Calculations on a (010)-oriented surface of LaNi2Al5 (Immm, No. 71) (film thickness 10.5 Å) with SG4 (remark: doubtful: it includes the strain energy of another functional's geometry) yield a surface energy σ of 1.8 J m⁻².
Calculations on a neutral vacant S site in MgCdSTe (Pmm2, No. 25) (32-atom supercell, elemental reference states) with optB88-vdW (remark: doubtful: it includes the strain energy of another functional's geometry) yield a defect formation energy of 3.4 eV.
Calculations on a neutral Fe vacancy in Sc5Fe2Cu (Fmmm) (32-atom cell, from the pure elements) with vdW-DF-C09 (remark: doubtful: it includes the strain energy of another functional's geometry) yield a defect formation energy of 0.7 eV.
With HSE06, we obtain for a Ta dopant on a Ti site in A15 Ti3Pd (1 of 24 replaced) a substitution energy E_sub of 0.0 eV.
With r2SCAN+D3(BJ), we obtain for a free-standing 2D crystal of Hf5Se6Te4 (Cm, No. 8) (thickness 1 layer) an electron affinity of 4.8 eV.
Calculations on TiNb2Ru3 (P4/mmm) with PET-MAD-S 1.6 (machine-learned potential) yield a Voigt–Reuss–Hill shear modulus of 63.68 GPa, an isotropic Young's modulus in the Voigt–Reuss–Hill (VRH) scheme of 170.7 GPa, an elastic stiffness constant C11 of 272.0 GPa, an elastic stiffness constant C12 of 113.9 GPa, an elastic stiffness constant C13 of 144.0 GPa and an elastic stiffness constant C33 of 260.1 GPa.
Calculations on a (100)-oriented surface of SrMg2InSn (I4mm, No. 107) (film thickness 7.0 Å) with HISS (remark: doubtful: it includes the strain energy of another functional's geometry) yield a surface energy σ of 0.8 J m⁻².
With MS-B86bl, we obtain for a neutral Cu vacancy (site 2 of 3) in Sr2Cu4GeP3 (P-4m2) (40-atom cell) an average DOS within approximately ±0.4 eV of the Fermi level of 0.325 states/eV per atom.
With r²SCAN, we obtain for Ti2NbMn3 (P4/mmm) (remark: doubtful) a cell parameter a of 3.033 Å and a unit-cell edge length c of 9.114 Å.
With HSE06, we obtain for a (11-20)-oriented surface of Ru7Co (P-6m2, No. 187) (film thickness 6.7 Å) (remark: doubtful: it includes the strain energy of another functional's geometry) a surface energy σ of 3.1 J m⁻².
With HSE06, we obtain for a (010)-oriented surface of AgInSeTe (Cc, No. 9) (film thickness 4.4 Å) a theoretical minimum direct band gap of 2.526 eV.
Calculations on neutral interstitial F in low-cristobalite beryllium fluoride (48-atom host supercell, Be-rich regime) with r²SCAN yield a defect formation energy of 6.9 eV.
With r2SCAN+rVV10, we obtain for a Pt dopant on a Ni site in Ti4Ni2O (Fd-3m, No. 227) (1 of 8 replaced) a substitution energy E_sub of -1.2 eV.
Calculations on HfZrS2Se2 (P21/m) with r2SCAN+D3(BJ) yield a cell volume per atom of 24 Å³ per atom.
Calculations on Ba substituting for Sr in Sr2TiPd3As4 (P-4m2) (10% Ba) with r²SCAN yield a cell parameter a of 4.384 Å, a unit-cell edge length c of 10.59 Å, an average distance from the dopant site to its 17 nearest neighbors of 3.447 Å and a volumetric strain based on volume per atom of 0.640 %.
With GGA-PBEsol, we obtain for a Ta dopant on a Zr site (site 3 of 3) in ZrNbCN (P3m1, No. 156) (1 of 12 replaced) a substitution energy E_sub of 0.6 eV.